Calculated properties

Task: estimate the r²SCAN result for Cs3AlO3 in C2/m.
Answer: formation energy per atom -2.08 eV/atom